4H-SiC(0001), with one H on each top Si atom, after adsorbing 6.1 HCl per nm², surface area of 0.98 nm² per cell / r2SCAN+rVV10 (remark: a rebuilt layer, which a real surface needn't reach; from a provisional projection; on the hexagonally stacked one of this polytype's two terraces) / ⟨ICOHP⟩ of H–C bonds, added H bound to 1 C: -8.52 eV / ICOBI-derived mean bond order of H–C bonds formed by added H having 1 C in the first coordination shell: 0.90
clean C(100)-(2×1) surface of diamond, with symmetric dimers, after uptake of 4.0 H atoms/nm², surface area of 1.01 nm² per cell / r2SCAN+rVV10 (remark: from a provisional projection; r2SCAN+rVV10's magnetism here may be an artefact) / ⟨ICOHP⟩ of H–C bonds, added H bound to 1 C: -8.33 eV / ICOBI-derived mean bond order of H–C bonds formed by added H having 1 C in the first coordination shell: 0.91